Computed values

We ran r2SCAN on ZrTiAg in I4mm and found that its mass density is 7.14 g cm⁻³, its formation energy with respect to competing phases is 31 meV atom⁻¹, its E_coh is 4.47 eV per atom and its density of states at the Fermi level is 0.50 per eV per atom. When KPbSb in P63mc, #186 is calculated with r2SCAN, the mass density is 5.32 g cm⁻³, the formation energy with respect to competing phases is -50 meV atom⁻¹ and the E_coh is 2.51 eV per atom. We ran r2SCAN on ScAuAl in P-6m2 (no spin) and found that its mass density is 8.00 g cm⁻³, its E_coh is 4.46 eV per atom and its density of states at the Fermi level is 0.351 per eV per atom. We ran r2SCAN+rVV10 on TlBiHg2S4 in P2/c and found that its mass density is 7.58 g cm⁻³, its formation energy with respect to competing phases is 50 meV atom⁻¹ and its E_coh is 2.66 eV per atom. We ran r2SCAN on ScH2(BH4) in Pban, #50 and found that its mass density is 1.79 g cm⁻³, its formation energy with respect to competing phases is 38 meV atom⁻¹, its E_coh is 3.37 eV per atom and its density of states at the Fermi level is 0.02 per eV per atom. When BaMg4Ge2 in P42/mnm, #136 is calculated with PBE, the mass density is 3.67 g cm⁻³, the formation energy with respect to competing phases is 17 meV atom⁻¹, the E_coh is 2.53 eV per atom and the density of states at the Fermi level is 0.39 per eV per atom. When ThIrC6 in P6/mmm, #191 is calculated with r2SCAN+rVV10, the mass density is 8.61 g cm⁻³, the E_coh is 7.72 eV per atom and the density of states at the Fermi level is 0.346 per eV per atom. We ran r2SCAN+rVV10 on Nd2MgMo2O10 in P21/c, #14 and found that its mass density is 5.92 g cm⁻³. We ran r2SCAN+U on Co3FeO4 in P21, #4 and found that its mass density is 5.11 g cm⁻³. When K2Cu2Cd(CN)6 in C2/m, #12 is calculated with r2SCAN, the mass density is 2.51 g cm⁻³ and the E_coh is 4.91 eV per atom. We ran r2SCAN+rVV10 on In2S in P-3m1 and found that its mass density is 5.85 g cm⁻³, its formation energy with respect to competing phases is 83 meV atom⁻¹, its E_coh is 3.18 eV per atom and its density of states at the Fermi level is 0.29 per eV per atom. Experiment gives In2S (phase not stated) a density of 5.87 g/cm³. We ran r2SCAN on Ti3SnH in Pm-3m, #221 and found that its mass density is 6.04 g cm⁻³, its formation energy with respect to competing phases is -17 meV atom⁻¹, its E_coh is 4.37 eV per atom and its density of states at the Fermi level is 0.92 per eV per atom. When FeCrWO6 in Cmmm, #65 is calculated with PBE, the mass density is 6.71 g cm⁻³, the formation energy with respect to competing phases is 39 meV atom⁻¹ and the E_coh is 5.85 eV per atom. We ran r2SCAN on ordered Cs0.5Rb0.5Au in Fm-3m, #225 and found that its mass density is 6.89 g cm⁻³, its formation energy with respect to competing phases is 24 meV atom⁻¹ and its E_coh is 2.39 eV per atom. When K10Pd2S7 in P-1, #2 is calculated with r2SCAN+rVV10, the mass density is 2.60 g cm⁻³ and the E_coh is 3.18 eV per atom. When Ba2Mg4Cd13 in R3m is calculated with r2SCAN, the mass density is 6.62 g cm⁻³, the E_coh is 1.54 eV per atom and the density of states at the Fermi level is 0.38 per eV per atom. We ran r2SCAN+rVV10 on NiAl2Cl8 in C2/m and found that its mass density is 2.43 g cm⁻³, its formation energy with respect to competing phases is 42 meV atom⁻¹ and its E_coh is 3.70 eV per atom. We ran r2SCAN on CrO2·H2O in P1, #1 and found that its mass density is 2.97 g cm⁻³, its formation energy with respect to competing phases is 68 meV atom⁻¹ and its E_coh is 4.33 eV per atom. We ran PBE on Ta3C2 in R-3m and found that its mass density is 14.62 g cm⁻³, its E_coh is 8.65 eV per atom and its density of states at the Fermi level is 0.27 per eV per atom. When K2BaSn4 in I41md, #109 is calculated with PBE, the mass density is 3.84 g cm⁻³, the formation energy with respect to competing phases is 118 meV atom⁻¹, the E_coh is 2.64 eV per atom and the density of states at the Fermi level is 0.13 per eV per atom. We ran PBE on CaAgBi in P63mc, #186 and found that its mass density is 7.26 g cm⁻³, its formation energy with respect to competing phases is -47 meV atom⁻¹, its E_coh is 2.89 eV per atom and its density of states at the Fermi level is 0.03 per eV per atom. We ran r2SCAN+rVV10 on W2Mo3Te6Cl6 in Cm and found that its mass density is 6.36 g cm⁻³, its formation energy with respect to competing phases is 19 meV atom⁻¹ and its E_coh is 4.06 eV per atom. We ran r2SCAN+U on Rb3Cr4O12 in R3, #146 and found that its mass density is 3.51 g cm⁻³ and its formation energy with respect to competing phases is 64 meV atom⁻¹. We ran PBE on Ta2B in I4/mcm and found that its mass density is 15.02 g cm⁻³, its formation energy with respect to competing phases is 32 meV atom⁻¹, its E_coh is 8.04 eV per atom and its density of states at the Fermi level is 0.49 per eV per atom. Experimentally, it has a density of 15.24 g/cm³ (X-ray density).